[vdW-DF] Rh (Fm-3m), V substituting for Rh, 3.7% V: density of states within about 0.4 eV of the Fermi energy = 1.288 states/eV per atom
[r2SCAN] orthorhombic As3Ca2Cu4Ge (C222), Pb on the As site (4-fold site), site fraction 1/9: density of states within about 0.4 eV of the Fermi energy = 0.262 states/eV per atom